First-principles data

Calculations on ε-dititanium nitride with r²SCAN yield a CIELAB lightness L* of 76, a CIE a* of -2, a b* (CIELAB color) of 2 and a C* of 3.